DFT results

Task: estimate the r2SCAN result for Au2NaKH6 [I-4m2].
Answer: volume per atom 13.0 Å³/atom

Task: estimate the r2SCAN+rVV10 result for Sn2BF4Cl3 [P31m].
Answer: volume per atom 18.6 Å³/atom

Q: What does r2SCAN give for Bi2ScO4Br [P4/mmm]?
A: The volume per atom is 16.5 Å³/atom.

Q: What does r2SCAN give for CuNbB4 [P6/mmm]?
A: The volume per atom is 9.1 Å³/atom.